Calculated properties

Calculations on an arsenic–sulfur defect pair (AsSi–SC) in 4H-silicon carbide (most stable geometry for each charge state) with r²SCAN (remark: the pair may not be bound; not checked against measurements) yield a trace of the relaxation volume tensor for q = +2, E$_{F}$ at the VBM of 13.7 Å^3, an Ω$_{rel}$ for q = +2 with E$_{F}$ at the conduction-band minimum of 14.5 Å^3, a strain derivative of the defect formation energy, dE_f/dε, for biaxial tension in the (001) plane, q = +2, E$_{F}$ at the VBM of -405 meV/% and a first derivative of the defect formation energy with respect to tensile strain, [100] uniaxial stress, q = +2, Fermi level pinned at the top of the valence band of -162 meV/%. Calculations on the reaction N2H4(g) + H* → N2H3* + H2(g) (exchange with a surface group; the molecule's H atom bonds to the surface group's H atom, and the rest of the molecule stays on the surface) at a surface Al atom on AlN(10-10), otherwise clean (computational cell spanning 1.23 nm^2) with r2SCAN+rVV10 (remark: the saddle covers only a later part of the step; the saddle may be that of another motion) yield a change in outward electric dipole moment per cell on forming the activated complex from the unreacted surface of 0.45 e Å. With rev-vdW-DF2, we obtain for the band of the antisymmetric C-H stretch of CH3 bonded to N (mixed with the antisymmetric C-H stretch of CH3 bonded to Si; the higher in wavenumber of 2 such; 2 modes per cell) at the reacting site after the step SiMe2(NMe2)2 → SiMe2(NMe2)* + NMe2* on clean α-Al$_{2}$O$_{3}$(0001) surface (slab model with a cell area of 1.4 nm²) (remark: not checked against measurements; other bonds also changed, which the equation doesn't show; the product may have lower forms) a per-cell infrared absorption intensity for light polarized normal to the surface of 0.6 km/mol. With r²SCAN, we obtain for interstitial-type O defect near the interface of a monoclinic HfO$_{2}$(001) layer on non-crystalline SiO$_{2}$ (amorphous SiO$_{2}$ layer, 5.5 Å away from interface 1, bonded to 1 oxygen when the charge is +2 and to 2 silicon when it is -2) (remark: one site in one model; includes a wider rearrangement of the stack; the defect moves or rebonds away from this site; its depth differs with its charge; the same calculation in HSE06 missed its lab check) an effective correlation energy U for defect charge q = +1 of -0.69 eV and an effective correlation energy U for defect charge q = 0 of 1.43 eV.